Calculated properties

At the rev-vdW-DF2 level, the band of the O-H stretch of OH bonded to Hf and Si (one mode per cell) at the reacting site before the step Hf-O-H* + AlMe3 → Hf-O-AlMe2* + CH4 (earlier: HfCl4 binds at O-H and loses Cl as HCl, then H2O replaces the grafted group's Cl with OH, releasing HCl (three times)) on hydroxylated (101) face of α-cristobalite SiO2 with 4.9 OH nm⁻² present as single silanols (computational cell 1.6 nm² in area) shows an average length of the stretching bonds of 0.979 Å.
At the level of a mean-field microkinetic model on RPBE//rev-vdW-DF2 (worse than guessing on published processes), thermal ALD of CuAl2 on Al-terminated θ-CuAl2(001) from Cu(hfac)(cod), then AlH3(N(CH3)3) (doses: 10 Pa for 2 s then 100 Pa for 10 s, with 5 s purges, cod: 1,5-cyclooctadiene, hfac: hexafluoroacetylacetonate) (remark: this model missed its lab check; the precursor already loosens a ligand as it lands; the model has no sink for the precursor's carbon, so any that stays limits growth; some by-products' volatility is assumed; saturation is unsure, as dense layers rebuild the surface; the cycles deposit an excess of the co-reactant's metal, with solid Al2O3 favoured; the co-reactant alone keeps depositing its own metal) shows a net Al atom uptake per ALD cycle at 200 °C of 420000 atoms/nm², a net Cu atom uptake per ALD cycle at 200 °C of 0.00 atoms/nm², a net Al atom uptake per ALD cycle at 300 °C of 910000 atoms/nm², a net Cu atom uptake per ALD cycle at 300 °C of 0.00 atoms/nm², a net Al atom uptake per ALD cycle at 400 °C of 500000 atoms/nm² and a net Cu atom uptake per ALD cycle at 400 °C of 0.00 atoms/nm².
According to DFT (r2SCAN), wurtzite AlN with Be on 4.17% of the cation sites and Si on 4.17% of the cation sites (stress-free, one quasi-random Al44Be2Si2N48 cell, lowest unconstrained path found for polarization reversal in 48 formula units) (remark: not checked against measurements) has a polarization switching barrier of 85.0 meV per formula unit.
According to ωB97M-V/SMD//B3LYP-D4, the first transition state in the aqueous cleavage of the Ti-N bond of Ti(OOH)(OH)2-NHTi(OH)3 (a cluster model of titanium nitride in peroxide) by HF with H3O⁺ (3 further explicit waters, etchant at 1 mol/L, its parts already together, a path on which the metal first binds the new group; at this point: Ti-F forms) has a Ti-N WBO (bond to leaving group) of 0.63, an IAO charge on the central Ti atom of 1.50 e, a q_IAO(leaving N) of -0.93 e and a WBI(Ti–F, forming) of 0.04.
At the DFT (r2SCAN) level, a Ga atom (neighbours O at 1.83, 1.97, 1.99, 2.00, 2.08 and 2.26 Å; nearest metal Ga at 2.83 Å; 2.69 Å from the defect) at interstitial H (charge +1; as a hydroxyl; nearest metals Ga at 2.4 Å, Ga at 2.6 Å, Ga at 2.7 Å, In at 2.8 Å and In at 2.9 Å) in amorphous In-Ga oxide (In:Ga = 1:5) (remark: such values missed their lab check; a learned potential made the glass) shows a NQCC C_Q for Ga-71 of 27.2 MHz and a quadrupolar asymmetry parameter η_Q of 0.74.
At the PBEsol on HSE06 geometries level, a calcium-for-zirconium substitution neighboring a tantalum-for-zirconium substitution in monoclinic ZrO2 (charge 0, spin 1/2, about C1 symmetry, nucleus: O with 3 Zr at 2.06 to 2.23 Å, 2.61 Å from the atom with the most spin) (remark: this charge is never the stable one) shows a ¹⁷O isotropic hyperfine coupling constant of -10.1 MHz, a ¹⁷O anisotropic HFCC A_aniso (A∥ = A_iso + 2A_aniso) of -16.2 MHz, a ¹⁷O NQCC of -1.94 MHz and a net unpaired spin inside the atomic Voronoi polyhedron of 0.104 electrons.
At the r²SCAN+rVV10 level, the reaction O-GaEt2* + O3 → O-GaEt(OOOEt)* (oxidant's insertion; following O-H* + GaEt3 → O-GaEt2* + C2H6; the grafted Ga is bonded to one O and one OH of the surface) on hydroxylated β-Ga2O3 substrate, (010) face, OH site density 5.8 nm^-2 (terminal) and 5.8 nm^-2 (bridging) (slab model with a 1.37 nm² lateral cell) (remark: an electron probably moves on adsorption; its electronic state is in doubt; the surface has already gained unpaired spins) shows a zero-point energy correction to the adsorption energy before reaction of 0.00 eV.
At the DFT (r2SCAN) level, a scandium-for-tantalum substitution in tantalum nitride (Ta5N6) [P6_3/mcm, #193] (lowest-energy inequivalent site) shows a q_Bader(Sc) of 1.86 e, a Sc magnetic moment of 0 Bohr magnetons, an Ω_rel of 1.1 Å3 and a closest Sc-N contact of 2.16 Å.
According to hybrid DFT (HSE06), N on O's site near the interface of amorphous Al2O3 on amorphous InGaZnO4 (1.4 Å into the amorphous Al2O3 from interface 2, at a site bonded to 3 Al) (remark: one site in one model) has a net magnetic moment (spin only) in charge state +1 of 0.00 Bohr magnetons, a shortest bond distance from the N atom, to a neighbouring O, charge state +1 of 1.611 Å and an IAO atomic charge of N for the defect in charge state +1 of -0.65 e.
According to r²SCAN+rVV10, a Si atom (in C3H9Si; bonded to 3 C, and to O of the surface) of reacted SiMe3Cl (split into C3H10OSi (with OH from the slab, with no bond to the surface) and Cl (on Ga)) on GaN(0001) with OH (θ = 3/4) and H2O (θ = 1/4) coadsorbed on separate top-layer Ga atoms (0.95 nm⁻² coverage) (remark: the slab has an unscreened polarization field; the surface is metastable, as it has a lower form; other products may be lower) has a bond length d(Si-C) of 1.86 Å, a distance from adsorbate Si to the bonded surface O atom of 1.67 Å and a height above the topmost non-hydrogen atom of the adsorbate-free surface of 3.1 Å.
At the DFT (r2SCAN) level, indium arsenide (InAs) [F-43m, #216] (uniaxial deformation normal to the (111) planes, Poisson effect suppressed) shows a relative change in volume ΔV/V_0 under 1.2% tensile strain of 1.2 %, a relative change in volume ΔV/V_0 under 3% tensile strain of 3.0 %, a relative change in volume ΔV/V_0 under 6% tensile strain of 6.0 %, a relative change in volume ΔV/V_0 under 9% tensile strain of 9.0 %, a relative change in volume ΔV/V_0 under 12% tensile strain of 12.0 % and a relative change in volume ΔV/V_0 under 15% tensile strain of 15.0 %.
According to PBE0-D3(BJ)//ωB97X-D3(BJ), the reactant complex of the gas-phase abstraction RhH(PF3)4 + OH → Rh(PF3)4 + H2O (doublet) (remark: not checked against measurements) has a H(298 K) − ΣH(free reactants, 298 K) of -6.6 kJ mol⁻¹.
According to hybrid DFT (HSE06), a rhenium-for-gallium substitution in indium gallium zinc oxide (InGaZnO4) [P2/m, #10] (row-ordered Ga/Zn, q = +1, S = 3/2, approximately C1 symmetry) has a net spin magnetization summed over all Ga sites of 0.04 electrons, a net spin magnetization summed over all In sites of 0.02 electrons, a net spin magnetization summed over all O sites of 0.69 electrons, a net spin magnetization summed over all Re sites of 2.21 electrons and a net spin magnetization summed over all Zn sites of 0.04 electrons.
According to r²SCAN+rVV10, Mg-doped m-HfO2 (P21/c), 6.25 cat% Mg, with 3.12% compensating O vacancies (in-plane lattice fixed to the polar phase's (111) plane at 0% biaxial strain, most stable orientation of this phase, one Hf30Mg2O62 special quasirandom structure) (remark: not checked against measurements; the monoclinic phase is strongly distorted) has a ΔE vs. polar Pca21 film of 35.4 meV per formula unit.
According to RPBE//rev-vdW-DF2, dissociation of adsorbed MoO2Br2 into MoOBr2* and O* on Si-terminated MoSi2(112) (tetragonal phase) bearing 4.0 N(CH3)2 per nm² (slab area 1.24 × 10⁻¹⁴ cm² per cell) (remark: the surface itself rearranges; the reactant is unbound in this method, so this means little) has a barrier height from the adsorbed reactant to the transition state of 0.31 eV.
According to HSE06-D3(BJ)//r²SCAN+rVV10 with a ωB97M-V cluster correction, the etch step (*Si)3Si(OH) + HCl(g) → (*Si)2SiCl(OH) + *SiH (HCl breaking the Si-Si back bond) on fully OH-capped Si(111) (1:1 ratio of OH to top-layer Si) (simulation box with 1.15 nm² in-plane area) (remark: not checked against measurements) has a relative energy of the product (separated reactants = 0) of -0.20 eV.
At the harmonic transition-state theory on optB88-vdW//rev-vdW-DF2 level, the reaction Ru(cymene)(tmm)* + O* → Ru(CH2C(CH)CH2)(cymene)* + OH* on Ru(0001) precovered with 5.0 O per nm² (1.59 nm² cell, cymene: p-cymene, tmm: trimethylenemethane) (remark: the same calculation in rev-vdW-DF2 missed its lab check on clean surfaces' barriers; may be too fast, as any rise to the separated fragments isn't counted) shows a log10 of the forward reaction rate per site in s⁻¹ at unit coverages and 200 °C of 4.9, a log10 of the forward reaction rate per site in s⁻¹ at unit coverages and 300 °C of 6.5 and a log10 of the forward reaction rate per site in s⁻¹ at unit coverages and 400 °C of 7.6.
According to DFT (r2SCAN), an O atom (neighbours Zn at 1.88 Å (which has 2 O), Zn at 1.89 Å (4 O), Zn at 1.93 Å (4 O); 3.45 Å from the defect) at an O vacancy holding one H (charge 0; as H on metal; the missing O was bonded to 1 Ga and 3 Zn; nearest metals Ga at 2.0 Å, Zn at 2.0 Å, Zn at 2.5 Å, Zn at 2.5 Å and Zn at 2.8 Å) in amorphous Ga-Zn oxide (Ga:Zn = 1:2) (remark: a learned potential made the glass; this form is never the stable one in HSE06) has a s-like net spin within the atom's PAW radius of 0.012 electrons and a l = 1 projected spin population in the atom's PAW augmentation sphere of 0.111 electrons.
At the level of a mean-field microkinetic model on rev-vdW-DF2 (worse than guessing on published processes), thermal Ir ALD (precursor: Ir(COD)Cp, reactant: O2, substrate: Ir(111)) (doses: 10 Pa for 2 s then 100 Pa for 10 s, with 5 s purges, cod: 1,5-cyclooctadiene) (remark: this model missed its lab check; the model has no sink for the precursor's carbon, so any that stays limits growth; etching, with solid C favoured; that may be false, as this functional puts deposition too far uphill; not yet steady; the outcome rests on a by-product's vapour pressure, which is very unsure; etching may be this functional's error) shows a net Ir atom uptake per ALD cycle at 400 °C of -6.9 atoms/nm².
At the r²SCAN+rVV10 level, O on N's site beside O on N's site in free-standing monolayer h-BN shows a stable defect charge q (E_F = midgap) of 0.00 e.
According to DFT-PBEsol, Ga at the Σ13 (431) symmetric tilt grain boundary about [-111] in bcc Mo (area per solute atom of 1.01 nm²) (remark: the same calculation in r2SCAN missed its lab check) has a segregation energy at the most stable site, relative to a substitutional site in bulk Mo (negative = favorable segregation) of -0.39 eV.
According to RPBE ΔSCF on r²SCAN+rVV10 geometries, an F atom (in F4W; bonded to W; one of 2 alike) of the adsorbed product of the step WF5* → WF4* + F* (earlier: WF6 dissociates at its bond to F) on pristine Co(0001) (1.19 nm⁻² coverage) (remark: its lab check passed, but had no case like this; the product may have lower forms) has a BE(F 1s) relative to the Fermi edge with single-line experimental calibration of 684.61 eV.
At the LAK on r²SCAN geometries level, an O atom (bonded to 3 In and 1 Ga at 1.98 to 2.29 Å) in non-crystalline In–Ga–Zn oxide with [In]:[Ga]:[Zn] = 3:2:1 (pristine, quenched model 3) (remark: such values missed their lab check; a learned potential made the glass) shows a nuclear quadrupole coupling constant C_Q of ¹⁷O of 3.13 MHz.
According to DFT (r2SCAN), a silicon dangling bond backed by two Si and one Ge near the interface of SiO2 on Si0.5Ge0.5(001) biaxially strained to Si (0.8 Å into the Si0.5Ge0.5 from interface 2, total charge 0, reaction: Si-H + NH3 → Si-NH2 + H2) (remark: one path at one site in one model; may include a change elsewhere in the stack; not checked against measurements) has an initial-state energy E_IS referenced to the isolated neutral passivated dangling bond and NH3(g) of 0.70 eV, a transition-state energy relative to the isolated neutral passivated site and gas-phase NH3 of 1.75 eV and an E_FS relative to isolated neutral passivated site + NH3(g) of 0.66 eV.